formula & space group & functional & mean separation ⟨d⟩ between platinum and its 5 closest neighbors [Å] \\
\hline
Ca2IrNb4Pt3 & Amm2, orthorhombic & DFT (PBEsol) & 2.619 \\
FePtSn6Sr2 & Amm2, orthorhombic & DFT (PBEsol) & 2.649 \\